Calculated properties

Formula	Functional	Intramolecular O–Si bond length of the adsorbed species [Å]	Intramolecular Si–I bond length of the adsorbed species [Å]
adsorbed SiIOC(CH3)(CHC(CH3)(O)) on PtSi(011) (Si termination, lattice parameters b < a < c)	rev-vdW-DF2	1.67	2.47